Computed values

aqueous cleavage of the Ge-Ge bond of Ge(GeH3)(OH)2-GeH3 (a cluster model of germanium) by HF with H3O⁺, 3 extra explicit H2O, [preassociated etchant] = 1 M, associative mechanism by r²SCAN-D4/SMD//B3LYP-D4 (remark: this method missed its lab check; ωB97M-V's barriers for Ge and SiGe are far above those from measured etch rates) → Gibbs energy barrier at 25 °C (largest rise from the reactants or any minimum reached first, even off the path) 138.9 kJ/mol, log10 of the Eyring rate per bond in s⁻¹ (25 °C, 1 mol/L of preassociated etchant) -11.5
monoclinic HfO$_{2}$ (P2$_{1}$/c, No. 14), F$_\text{O}$ center, O_3c site, defect charge -1, N$_{def}$ = 1×10²⁰ cm⁻³, scattering by carriers omitted by r²SCAN + T-matrix and Boltzmann transport (remark: this method missed its lab check on dopants that give free carriers; the defect's scattering is probably a little low; the change in the bonds probably reaches beyond the atoms calculated; the host's anharmonic force constants fit less well than usual; sensitive to a small gap between the defect's levels) → mean phonon-defect scattering rate (1.5 THz) 2.5 ns⁻¹, mean phonon-defect scattering rate (2 THz) 9.5 ns⁻¹, mean phonon-defect scattering rate (3 THz) 66 ns⁻¹, mean phonon-defect scattering rate (4 THz) 75 ns⁻¹, mean phonon-defect scattering rate (6 THz) 72 ns⁻¹, mean phonon-defect scattering rate (8 THz) 84 ns⁻¹
Al (Fm-3m), cleavage through a sheet of Cu on Al sites in the (111) plane, 3.63 Cu per nm² or 1 per 4 primitive cells of the plane, neutral cell, cut between atomic planes 2.30 Å apart by PBEsol on rescaled r²SCAN geometries (remark: not checked against measurements) → change in the rigid work of separation per Cu atom (from the pure crystal's) 0.18 eV, peak traction (in rigid separation, estimated at r2SCAN's peak opening) 13.4 GPa, relative change in the peak traction (from the pure crystal's, estimated at r2SCAN's peak opening) 10.0 %
wurtzite GaN (P6$_{3}$mc, No. 186), Ru$_\text{Ga}$ center, lowest-energy structure taken separately for each charge by HSE06 (remark: not checked against measurements) → change in formation energy at a hydrostatic volume change of -1.5% (charge 0) 64 meV, change in formation energy at a hydrostatic volume change of +1.5% (charge 0) -61 meV, change in formation energy at -2% biaxial strain in the (001) plane (charge 0) 224 meV, change in formation energy at +2% biaxial strain in the (001) plane (charge 0) -233 meV, change in formation energy at -1% strain under uniaxial stress along [100] in the most favourable orientation (charge 0) 4 meV, change in formation energy at +1% strain under uniaxial stress along [100] in the most favourable orientation (charge 0) -81 meV
bare (100) face of TiN, reaction [C4H9S]* + W(CO)6 → [C4H9S]W(CO)5* + CO at a full inhibitor layer of butanethiol (bound by BuSH → C4H9S* + ½ H2; 5.6 per nm²), less one molecule per cell,, 10 Pa gas pressure, 1.78 nm² cell by transition-state theory on optB88-vdW//r²SCAN+rVV10 (remark: not checked against measurements; a higher saddle may lie on the way; an unconfirmed saddle; other bonds change too; the reference layer relaxed to a lower form; with estimated vibrations) → log10 of the reverse rate constant in s⁻¹ (250 °C) 5.3
a-SiO$_{2}$ terminated by OH at an areal density of 4.1 nm⁻², gain peak (mostly the antisymmetric C-H stretch of CH3 bonded to N; the lower in wavenumber of 2 such) in the infrared difference spectrum (after less before, reacting groups only, field normal to the surface, 20 cm-1 line width) of the step O-H* + O-Hf(NEtMe)3* → (O)2Hf(NEtMe)2* + HNEtMe (earlier: Hf(NEtMe)4 binds at O-H and loses NEtMe as HNEtMe), simulation cell of 1.5 nm² by r²SCAN+rVV10 (remark: not checked against measurements; one small patch, and a learned potential made the glass; the product may have lower forms) → infrared intensity gained (per cell, as that of one line of the same height) 37 km/mol
CH$_{3}$I* on W(110) by detailed balance with unit sticking on RPBE//rev-vdW-DF2 (remark: the same calculation in rev-vdW-DF2 missed its lab check on binding energies) → log10 of the desorption rate constant in s⁻¹ (200 °C) 10.2, log10 of the desorption rate constant in s⁻¹ (300 °C) 11.0, log10 of the desorption rate constant in s⁻¹ (400 °C) 11.5
gas-phase reaction [GaHCl2]2 → 2 GaHCl2 by PBE0-D3(BJ) (remark: not checked against measurements) → dissociation enthalpy at 298 K 99.0 kJ/mol, reaction entropy at 298 K and 1 bar 168 J/(mol K)
gaseous Hf(C11H19O4)2(OtBu)2 (C11H19O4 has SMILES CC(C)(C)OC(=O)C=C([O-])OC(C)(C)C), from the crystal with space group P-1, 4 formula units per primitive cell, hypothetical packing copied from the Zr analogue, an ordered model of a disordered crystal by rev-vdW-DF2 → dipole moment 0.56 D, mean Hf-O bond length 2.072 Å
amorphous hydrogenated silicon carbonitride (a-SiCN:H) containing 39 at.% hydrogen (Si$_{36}$N$_{22}$C$_{28}$H$_{54}$ model), reaction Si-C + H2O → Si-OH + H-C of one molecule with one Si-C bond, one site selected for low TS energy, d(Si–C) = 1.91 Å, attacked Si with 1 N and 3 C neighbors, leaving C with 4 Si, ∠Si–C–Si = 99°, 102°, 108° from the attacked bond by PBE0-D3(BJ) on r²SCAN+rVV10 geometries (remark: the glass is a bond-switching model) → theoretical gap of the cell at Γ (before the molecule comes) 5.46 eV, theoretical gap of the cell at Γ (with the molecule beside it, before it reacts) 5.46 eV, theoretical gap of the cell at Γ (in the product) 5.49 eV
2H-WS$_{2}$ (P6$_{3}$/mmc, No. 194), H$_\text{i}$ center, 2H polytype, at the measured lattice, charge 0, Cs symmetry, atom: the defect's H, with 1 S as neighbours by r2SCAN → on-site force constant (stiffest axis, with all other atoms held) 12.1 eV/Å², on-site force constant (middle axis, with all other atoms held) 1.55 eV/Å², on-site force constant (softest axis, with all other atoms held) 1.18 eV/Å², harmonic zero-point energy with H less that with D 54 meV
gas-phase reaction ZnEt2(thf) → ZnEt2 + THF, thf: tetrahydrofuran by PBE0-D3(BJ) (remark: not checked against measurements) → bond dissociation enthalpy at 298 K 27.9 kJ/mol, reaction entropy at 298 K and 1 bar 166 J/(mol K)